Computed values

Task: estimate the r2SCAN+rVV10 result for BaMgH2F2 in Cmc21, #36.
Answer: net magnetic moment μ 0.00 Bohr magnetons per atom

Task: estimate the DFT (r2SCAN) result for the Lu-Y-Ni-Cu compound Lu4YNiCu2 in P4/mmm, #123 (remark: the magnetic order is undecided).
Answer: net magnetic moment μ 0.08 Bohr magnetons per atom